Task: estimate the r²SCAN result for Chevrel phase CaMo$_{6}$S$_{8}$ (after r2SCAN structural relaxation).
Answer: ballistic conductance per unit area across the (0001) plane 0.240 ×10¹⁵ S/m², ballistic conductance per unit area across the (10-10) plane 0.197 ×10¹⁵ S/m², ballistic conductance per unit area across the (11-20) plane 0.194 ×10¹⁵ S/m² and ballistic conductance per unit area across the (10-11) plane 0.214 ×10¹⁵ S/m²

Task: estimate the GGA-PBEsol result for B2 nickel monoaluminide (after r2SCAN structural relaxation).
Answer: ballistic conductance per unit area across the (001) plane 0.992 ×10¹⁵ S/m², ballistic conductance per unit area across the (110) plane 1.03 ×10¹⁵ S/m² and ballistic conductance per unit area across the (111) plane 1.08 ×10¹⁵ S/m²

Task: estimate the GGA-PBEsol result for orthorhombic Ta$_{2}$NiS$_{5}$ (tantalum nickel sulfide) in Cmcm (r2SCAN-optimized geometry with lattice parameters a < b < c) (remark: without dispersion, so weakly bound layers or chains may lie too far apart; it has a gap, or nearly one, in some functional, so may be no metal).
Answer: ballistic conductance per unit area across the (111) plane 0.0847 ×10¹⁵ S/m²

Q: What does r2SCAN + SOC give for YRuB2 in Pnma (r2SCAN structure, axes b < a < c)?
A: The ballistic conductance per unit area across the (111) plane is 0.317 ×10¹⁵ S/m².

Q: What does r2SCAN + SOC give for hexagonal TlMo$_{3}$Te$_{3}$ in P6$_{3}$/m (after r2SCAN structural relaxation) (remark: without dispersion, so weakly bound layers or chains may lie too far apart; its Fermi surface is small, so slight doping could change this greatly)?
A: The ballistic conductance per unit area across the (0001) plane is 0.0860 ×10¹⁵ S/m², the ballistic conductance per unit area across the (10-10) plane is 0.00688 ×10¹⁵ S/m², the ballistic conductance per unit area across the (11-20) plane is 0.00699 ×10¹⁵ S/m² and the ballistic conductance per unit area across the (10-11) plane is 0.0755 ×10¹⁵ S/m².

Task: estimate the GGA-PBEsol result for tetragonal CaNi$_{2}$P$_{2}$ in I4/mmm (after r2SCAN structural relaxation).
Answer: ballistic conductance per unit area across the (001) plane 0.671 ×10¹⁵ S/m², ballistic conductance per unit area across the (100) plane 0.568 ×10¹⁵ S/m², ballistic conductance per unit area across the (110) plane 0.570 ×10¹⁵ S/m², ballistic conductance per unit area across the (101) plane 0.592 ×10¹⁵ S/m² and ballistic conductance per unit area across the (111) plane 0.574 ×10¹⁵ S/m²

Task: estimate the LAK result for orthorhombic Lu$_{3}$Ir in Pnma (DFT-r2SCAN optimised structure, c$_{0}$ < a$_{0}$ < b$_{0}$).
Answer: ballistic conductance per unit area across the (001) plane 0.271 ×10¹⁵ S/m², ballistic conductance per unit area across the (100) plane 0.247 ×10¹⁵ S/m², ballistic conductance per unit area across the (010) plane 0.282 ×10¹⁵ S/m², ballistic conductance per unit area across the (110) plane 0.264 ×10¹⁵ S/m², ballistic conductance per unit area across the (101) plane 0.257 ×10¹⁵ S/m² and ballistic conductance per unit area across the (011) plane 0.279 ×10¹⁵ S/m²

Q: What does HSE06 give for orthorhombic Nb$_{3}$B$_{3}$C in Cmcm (DFT-r2SCAN optimised structure, c$_{0}$ < a$_{0}$ < b$_{0}$)?
A: The ballistic conductance per unit area across the (111) plane is 0.509 ×10¹⁵ S/m².

Task: estimate the HSE06 result for hexagonal YMgZn in P-62m (after r2SCAN structural relaxation).
Answer: ballistic conductance per unit area across the (0001) plane 0.620 ×10¹⁵ S/m², ballistic conductance per unit area across the (10-10) plane 0.323 ×10¹⁵ S/m², ballistic conductance per unit area across the (11-20) plane 0.324 ×10¹⁵ S/m² and ballistic conductance per unit area across the (10-11) plane 0.579 ×10¹⁵ S/m²

Q: What does LAK give for YNi4P2 in P42/mnm (r2SCAN structure)?
A: The ballistic conductance per unit area across the (001) plane is 0.521 ×10¹⁵ S/m², the ballistic conductance per unit area across the (100) plane is 0.413 ×10¹⁵ S/m², the ballistic conductance per unit area across the (110) plane is 0.433 ×10¹⁵ S/m², the ballistic conductance per unit area across the (101) plane is 0.504 ×10¹⁵ S/m² and the ballistic conductance per unit area across the (111) plane is 0.490 ×10¹⁵ S/m².

Task: estimate the HSE06 result for orthorhombic LuNiSi$_{2}$ in Cmcm (DFT-r2SCAN optimised structure, a$_{0}$ < c$_{0}$ < b$_{0}$).
Answer: ballistic conductance per unit area across the (001) plane 0.586 ×10¹⁵ S/m², ballistic conductance per unit area across the (100) plane 0.539 ×10¹⁵ S/m², ballistic conductance per unit area across the (010) plane 0.415 ×10¹⁵ S/m², ballistic conductance per unit area across the (110) plane 0.540 ×10¹⁵ S/m², ballistic conductance per unit area across the (101) plane 0.550 ×10¹⁵ S/m² and ballistic conductance per unit area across the (011) plane 0.582 ×10¹⁵ S/m²

Task: estimate the LAK result for orthorhombic NaBa$_{2}$O in Cmme (DFT-r2SCAN optimised structure, a$_{0}$ < c$_{0}$ < b$_{0}$) (remark: without dispersion, so weakly bound layers or chains may lie too far apart).
Answer: ballistic conductance per unit area across the (111) plane 0.189 ×10¹⁵ S/m²

Q: What does GGA-PBEsol give for hexagonal LuCd$_{2}$ in P6/mmm (after r2SCAN structural relaxation) (remark: the lattice has imaginary phonons at 295 K in one or more functionals)?
A: The ballistic conductance per unit area across the (0001) plane is 0.831 ×10¹⁵ S/m², the ballistic conductance per unit area across the (10-10) plane is 0.589 ×10¹⁵ S/m², the ballistic conductance per unit area across the (11-20) plane is 0.606 ×10¹⁵ S/m² and the ballistic conductance per unit area across the (10-11) plane is 0.805 ×10¹⁵ S/m².

Task: estimate the LAK result for Y2Ru3Ge5 in Ibam (r2SCAN structure, axes c < a < b).
Answer: ballistic conductance per unit area across the (111) plane 0.107 ×10¹⁵ S/m²

Task: estimate the LAK result for CsCl-type MgRh (after r2SCAN structural relaxation).
Answer: ballistic conductance per unit area across the (001) plane 0.960 ×10¹⁵ S/m², ballistic conductance per unit area across the (110) plane 0.965 ×10¹⁵ S/m² and ballistic conductance per unit area across the (111) plane 0.997 ×10¹⁵ S/m²

Task: estimate the GGA-PBEsol result for orthorhombic Zr$_{3}$Rh$_{5}$ in Cmcm (relaxed using the r2SCAN functional, b the shortest axis and a the longest).
Answer: ballistic conductance per unit area across the (001) plane 0.272 ×10¹⁵ S/m², ballistic conductance per unit area across the (100) plane 0.309 ×10¹⁵ S/m², ballistic conductance per unit area across the (010) plane 0.285 ×10¹⁵ S/m², ballistic conductance per unit area across the (110) plane 0.300 ×10¹⁵ S/m², ballistic conductance per unit area across the (101) plane 0.308 ×10¹⁵ S/m² and ballistic conductance per unit area across the (011) plane 0.284 ×10¹⁵ S/m²

Q: What does LAK give for orthorhombic TiCuSi in Pnma (after r2SCAN structural relaxation, unit cell with b < a < c)?
A: The ballistic conductance per unit area across the (111) plane is 0.386 ×10¹⁵ S/m².

Q: What does GGA-PBEsol give for orthorhombic LaPtAl in Pnma (after r2SCAN structural relaxation, unit cell with b < a < c)?
A: The ballistic conductance per unit area across the (001) plane is 0.223 ×10¹⁵ S/m², the ballistic conductance per unit area across the (100) plane is 0.281 ×10¹⁵ S/m², the ballistic conductance per unit area across the (010) plane is 0.267 ×10¹⁵ S/m², the ballistic conductance per unit area across the (110) plane is 0.291 ×10¹⁵ S/m², the ballistic conductance per unit area across the (101) plane is 0.262 ×10¹⁵ S/m² and the ballistic conductance per unit area across the (011) plane is 0.261 ×10¹⁵ S/m².

Q: What does GGA-PBEsol give for WC-type tantalum mononitride (remark: not checked against measurements)?
A: The ballistic conductance per unit area across the (0001) plane is 0.0317 ×10¹⁵ S/m², the ballistic conductance per unit area across the (10-10) plane is 0.0457 ×10¹⁵ S/m², the ballistic conductance per unit area across the (11-20) plane is 0.0458 ×10¹⁵ S/m², the ballistic conductance per unit area across the (10-11) plane is 0.0408 ×10¹⁵ S/m² and the average Sharvin conductance per unit area over all plane orientations is 0.0417 ×10¹⁵ S/m².

Q: What does LAK give for L12 ScGa3 in Pm-3m (r2SCAN structure)?
A: The ballistic conductance per unit area across the (001) plane is 0.773 ×10¹⁵ S/m², the ballistic conductance per unit area across the (110) plane is 0.768 ×10¹⁵ S/m² and the ballistic conductance per unit area across the (111) plane is 0.750 ×10¹⁵ S/m².

Task: estimate the HSE06 result for orthorhombic ScPdZn in Cmcm (DFT-r2SCAN optimised structure, a$_{0}$ < c$_{0}$ < b$_{0}$).
Answer: ballistic conductance per unit area across the (001) plane 0.591 ×10¹⁵ S/m², ballistic conductance per unit area across the (100) plane 0.691 ×10¹⁵ S/m², ballistic conductance per unit area across the (010) plane 0.571 ×10¹⁵ S/m², ballistic conductance per unit area across the (110) plane 0.680 ×10¹⁵ S/m², ballistic conductance per unit area across the (101) plane 0.616 ×10¹⁵ S/m² and ballistic conductance per unit area across the (011) plane 0.556 ×10¹⁵ S/m²

Task: estimate the LAK result for orthorhombic LuCoC$_{2}$ in Amm2 (r2SCAN-optimized geometry with lattice parameters a < b < c).
Answer: ballistic conductance per unit area across the (111) plane 0.389 ×10¹⁵ S/m²

Q: What does HSE06 give for rock salt tantalum monocarbide in Fm-3m (after r2SCAN structural relaxation)?
A: The ballistic conductance per unit area across the (001) plane is 0.942 ×10¹⁵ S/m², the ballistic conductance per unit area across the (110) plane is 1.08 ×10¹⁵ S/m² and the ballistic conductance per unit area across the (111) plane is 1.14 ×10¹⁵ S/m².

Q: What does GGA-PBEsol give for Zr2InN in P63/mmc (r2SCAN structure)?
A: The ballistic conductance per unit area across the (0001) plane is 0.408 ×10¹⁵ S/m², the ballistic conductance per unit area across the (10-10) plane is 0.356 ×10¹⁵ S/m², the ballistic conductance per unit area across the (11-20) plane is 0.357 ×10¹⁵ S/m² and the ballistic conductance per unit area across the (10-11) plane is 0.365 ×10¹⁵ S/m².